NH<sub>2</sub>/NH-terminated amorphous Si<sub>3</sub>N<sub>4</sub> (4.3 NH<sub>2</sub>/nm², 4.3 NH/nm²), reaction Ru(tmm)(CO)3 → Ru(tmm)(CO)2* + CO (Ru(tmm)(CO)3 = tricarbonyl(trimethylenemethane)ruthenium), 10 Pa gas pressure, 1.16 nm² cell; transition-state theory on HSE06-D3(BJ)//r²SCAN+rVV10 (remark: r2SCAN+rVV10 missed its lab check on sticking probabilities; its edge-sharing tetrahedra may be unusually reactive; one patch of a glass that a learned potential made; the slab has a lower form); activation energy for reaction out of the adsorbed state from the Arrhenius equation at 250 °C 1.58 eV; log10 of the rate constant from the adsorbed state in s⁻¹ at 250 °C -2.3; log10 of the reverse rate constant in s⁻¹ at 250 °C 3.8; lg of the reactive collision probability at the surface at 250 °C -13.1
amorphous HfO<sub>2</sub> film with Ru(0001) top and bottom electrodes, interface index 2; DFT (PBEsol) (remark: one small model of the interface; the same calculation in HSE06 failed its lab check on electron barriers); hole injection barrier from the electrode Fermi level into the oxide valence band 2.00 eV
h-boron nitride in P6<sub>3</sub>/mmc, Ni<sub>B</sub>; DD-RSH-CAM (remark: less sure for a partly filled d or f shell; a charge may not be stable; this method missed its lab check); (+1/+2) level relative to the valence band maximum 0.03 eV; (+1/+2) level's depth below the conduction band minimum 6.70 eV; (-2/-1) level relative to the valence band maximum 6.65 eV; (-2/-1) level's depth below the conduction band minimum 0.08 eV
anatase TiO2 with 4 Sn for Ti in 8 formula units, one quasi-random cell, stress-free, space group P2221; HSE06 on r²SCAN+rVV10 geometries (remark: not checked against measurements); calculated energy band gap 3.85 eV
CH3Cl adsorbed on Si-terminated C54-TiSi2(111); detailed balance with unit sticking on optB88-vdW//rev-vdW-DF2 (remark: the same calculation in rev-vdW-DF2 missed its lab check on binding energies); log₁₀ of the desorption rate coefficient in s⁻¹ at 200 °C 12.1; log₁₀ of the desorption rate coefficient in s⁻¹ at 300 °C 12.5; log₁₀ of the desorption rate coefficient in s⁻¹ at 400 °C 12.8
dissociative electron attachment to gas-phase ReS3 yielding S⁻ and ReS2; r²SCAN-D4//ωB97X-D3(BJ) (remark: not checked against measurements); thermodynamic energy threshold E<sub>thr</sub> at 0 K 3.02 eV
elementary step CH<sub>2</sub>CHCHC* → CHCHCHC* + H* on the Si-terminated (210) surface of TiSi (cell with b < c < a); r²SCAN+rVV10//rev-vdW-DF2 (remark: not checked against measurements); reaction energy relative to isolated adsorbed species, without coadsorbate interactions -0.41 eV
surface-bound MoO(OH) on silicon-terminated tetragonal MoSi<sub>2</sub>(112); rev-vdW-DF2 (remark: this method missed its lab check; some starts fell apart, so it may be short-lived); formation energy w.r.t. Mo(s) + H<sub>2</sub>O(g) + H<sub>2</sub>(g) -1.67 eV
surface reaction cyclo[CH<sub>2</sub>CH<sub>2</sub>CH<sub>2</sub>CH<sub>2</sub>CH](ads) → cyclo[CH<sub>2</sub>CH<sub>2</sub>CH<sub>2</sub>CHCH](ads) + H(ads) on Ir(211); harmonic transition-state theory on r²SCAN+rVV10//rev-vdW-DF2 (remark: the same calculation in rev-vdW-DF2 missed its lab check on barriers); decadic logarithm of the forward rate coefficient in s⁻¹ at 200 °C 13.0; decadic logarithm of the forward rate coefficient in s⁻¹ at 300 °C 13.1; decadic logarithm of the forward rate coefficient in s⁻¹ at 400 °C 13.1; log10 of the reverse rate constant in s⁻¹ at 300 °C, per site at unit coverages 4.2
a-InGaZnO<sub>4</sub>, O atom (neighbours Ga at 1.82 Å (which has 4 O), Zn at 1.96 Å (5 O), Zn at 1.98 Å (4 O)), 1 eV broadening applied, energies calibrated with the experimental ZnO peak, for defect-free quenched realization 8 after reorganising to a lower-energy structure; r²SCAN with half a core hole (remark: not checked against measurements; a learned potential made the glass); O K-edge XANES peak height (absolute cross section, peak 1 of 3) 0.93 Mb; absolute height of the 2nd of 3 peaks in the oxygen K-edge absorption spectrum 1.07 Mb; σ<sub>peak</sub> (O K-edge XAS, peak 3 of 3) 0.61 Mb
amorphous HfO2 with 6.7 OH per nm², dichlorobis(cyclopentadienyl)hafnium adsorbed on a full inhibitor layer of aniline (bound by aniline + OH* → C6H6N* + H2O; 4.2 per nm²), 1.19 nm² cell; rev-vdW-DF2//r²SCAN+rVV10 (remark: not checked against measurements; one patch of a glass that a learned potential made); molecular ΔE<sub>ads</sub> (negative for binding) -0.63 eV
clean (110)-oriented GaAs surface, surface Ga atom (bonded to 3 As, and to S of the adsorbate; 0.4 Å below the adsorbate-free surface's top heavy atom) beside intact adsorbed EtSH, coverage 0.74 × 10¹⁴ cm⁻²; PBEsol ΔSCF on r²SCAN+rVV10 geometries (remark: its lab check passed, but had no case like this; its calibration, in a metal, may not carry over); Ga 2p3/2 XPS binding energy referred to the vacuum level of the surface before adsorption and calibrated to a single measured peak 1121.74 eV
gas-phase DEA channel SiH<sub>2</sub>(NH<sub>2</sub>)<sub>2</sub> + e⁻ → SiH<sub>2</sub>(NH<sub>2</sub>) + NH<sub>2</sub>⁻; CCSD(T)//ωB97X-D3(BJ) (remark: not checked against measurements); thermodynamic energy threshold E<sub>thr</sub> at 0 K 3.84 eV
amorphous Ga-Zn oxide (Ga:Zn = 5:1), O atom (bonded to 3 Ga; 3.98 Å from the defect) at an O vacancy holding two H (charge +2; as one H on metal and a hydroxyl; the missing O was bonded to 2 Ga and 2 Zn; nearest metals Ga at 1.8 Å, Zn at 2.2 Å, Ga at 2.3 Å, Zn at 2.5 Å and Ga at 3.2 Å); HSE06 on r²SCAN geometries (remark: such values missed their lab check; a learned potential made the glass); ¹⁷O NMR quadrupolar coupling parameter C_Q 4.55 MHz
pristine (0001) face of the α polymorph of Al<sub>2</sub>O<sub>3</sub>, ordered monolayer of the sulfonic acid C6H6O3S (R-SO3H → RSO3* + H*, R = phenyl, H* on a surface anion); BEEF-vdW on rev-vdW-DF2 geometries (remark: this kind of calculation missed its lab check; at one density or more, includes a rearrangement of the surface); surface density that minimises the energy per adsorbed molecule (2.56, 3.41 and 5.11 compared) 3.41 molecules/nm²
H* + Ta(CH<sub>3</sub>)Cl<sub>4</sub>* → CH<sub>4</sub>* + TaCl<sub>4</sub>* on Al-terminated Al<sub>3</sub>Ta(110); r²SCAN+rVV10//rev-vdW-DF2 (remark: this method puts whole depositions too far uphill; the program warned about an electronic state); reaction energy relative to isolated adsorbed species, without coadsorbate interactions -1.30 eV
short-circuited Ru(0001)/Pca2_1-Hf<sub>0.5</sub>Zr<sub>0.5</sub>O<sub>2</sub>(111)/Ru(0001) heterostructure, 6 cation planes thick, ordered alloy, hcp Ru strained to fit the film, abrupt single-domain model, polarization counted from cubic fluorite, with Ta in place of all the outermost cations and 1/2 O added for each outermost cation at its top interface, polarized toward the top interface; TASK on r²SCAN+rVV10 geometries (remark: not checked against measurements; the film became distorted at an interface); change in electron barrier height at the top interface relative to the stoichiometric interface -0.90 eV
hydroxylated (-111) surface of monoclinic ZrO<sub>2</sub> with 4.5 bridging OH groups per nm², O atom (in CH3O3S; bonded to S, and to Zr of the surface; one of 2 alike) of reacted MeSO3H (split into CH3O3S (on Zr) and H (on O)), coverage 0.75 × 10¹⁴ cm⁻²; r²SCAN ΔSCF on r²SCAN+rVV10 geometries (remark: not checked against measurements; other products may be lower); O 1s XPS chemical shift from O bound to S in gas-phase methanesulfonic acid (MSA) -1.33 eV; initial-state part of the O 1s shift (relative to O bonded to S in gaseous MeSO3H) 0.36 eV; final-state (screening) part of the O 1s shift (relative to O bonded to S in gaseous MeSO3H) -1.69 eV
non-crystalline Ga-Zn oxide of metal composition Ga:Zn = 1:2, O atom (bonded to 1 Ga and 2 Zn; 2.59 Å from the defect) at an O vacancy (charge +2; the missing O was bonded to 1 Ga and 2 Zn; nearest metals Zn at 2.1 Å, Ga at 2.5 Å, Zn at 2.5 Å, Ga at 2.6 Å and Ga at 3.7 Å); HSE06 on r²SCAN geometries (remark: such values missed their lab check; a learned potential made the glass); ¹⁷O NMR quadrupolar coupling parameter C_Q 4.43 MHz
non-crystalline In-Zn oxide of metal composition In:Zn = 1:3, Zn atom (with a share of the trapped electrons; neighbours O at 1.96, 2.00 and 2.15 Å; nearest metal Zn at 2.60 Å; 1.76 Å from the defect) at an O vacancy holding one H (charge -1; as H on metal; the missing O was bonded to 1 In and 3 Zn; nearest metals Zn at 1.5 Å, Zn at 1.8 Å, In at 2.0 Å, Zn at 2.5 Å and Zn at 3.1 Å); HSE06 on r²SCAN geometries (remark: such values missed their lab check; a learned potential made the glass; it may ionize in a larger cell; metals trap two of the electrons, and in HSE06 such forms are almost never as stable as charge +1); zinc-67 quadrupolar coupling C_Q 16.7 MHz; electric-field-gradient (EFG) asymmetry η 0.67
amorphous InGaZnO_x (In/Ga/Zn molar ratio 2/1/3), Zn atom (bonded to 4 O; 3.56 Å from the defect) at an O vacancy holding one H (charge +1; as H on metal; the missing O was bonded to 1 In and 2 Zn; nearest metals Zn at 2.0 Å, Zn at 2.2 Å, In at 2.5 Å, Zn at 3.0 Å and In at 3.1 Å); r2SCAN meta-GGA (remark: not checked against measurements; a learned potential made the glass; without the cell's charged background, about 0.2 eV higher per unit of positive charge; with the core hole its sign may differ); Zn 1s binding energy shift in the initial-state approximation, relative to the Zn mean in the pristine film 0.07 eV; initial-state ΔBE(Zn 1s) vs. the same atom without the defect -0.05 eV
amorphous SiO<sub>2</sub> with 4.1 OH per 100 Å² of surface, inhibitor layer of pyridine (bound by pyridine → pyridine*), slab cell with a surface area of 1.45 nm²; HSE06-D3(BJ)//r²SCAN+rVV10 (remark: r2SCAN+rVV10 missed its lab check on layers' densities and losses; one more molecule would fit; one patch of a glass that a learned potential made; the slab has a lower form; this layer may not form); θ<sub>sat</sub>, until sites run out or further molecules gain over 0.5 eV less than the first 1.4 molecules per nm²
amorphous InGaZnO_x (In/Ga/Zn molar ratio 10/1/1), O atom (bonded to 2 In and 1 Ga; 2.86 Å from the defect) at interstitial H (charge -1; as H on metal; nearest metals In at 1.8 Å, In at 2.1 Å, Ga at 2.9 Å, In at 3.6 Å and In at 3.7 Å); r2SCAN meta-GGA (remark: not checked against measurements; a learned potential made the glass; usually not the lowest form at this charge; without the cell's charged background, about 0.2 eV higher per unit of positive charge; with the core hole its sign may differ); O 1s binding energy shift in the initial-state approximation, relative to the O mean in the pristine film -0.38 eV; initial-state ΔBE(O 1s) vs. the same atom without the defect -0.16 eV
the reaction Rh(cod)(Cp)* → Rh(cyclo[CH2CH2CHCHCH2CHCHCH])(Cp)* + H* on Rh(111) precovered with 10.2 H per nm², 1.57 nm² cell, cod: 1,5-cyclooctadiene; harmonic transition-state theory on r²SCAN+rVV10//rev-vdW-DF2 (remark: the same calculation in rev-vdW-DF2 missed its lab check on clean surfaces' barriers; any barrier to entering the layer is left out; the slab's lower magnetic state isn't used; may be too fast, as any rise to the separated fragments isn't counted); log10(s<sub>r</sub>) at 300 °C, with s<sub>r</sub> the reactive sticking coefficient without blocking by the layer 0.0